{"formula": "tetragonal O4ReTl", "xc": "r2SCAN+rVV10", "magnetization M [μB per atom]": 0.00}
{"formula": "O11Pb2Rb2Si4", "sg": "C2", "xc": "r2SCAN", "computed minimum direct band gap [eV]": 3.77}
{"formula": "MgPdSn", "sg": "F-43m", "xc": "PBEsol", "V/N [Å³/atom]": 20.6}
{"formula": "KPSr", "sg": "P-62m", "xc": "r2SCAN+rVV10", "V/N [Å³/atom]": 29.8}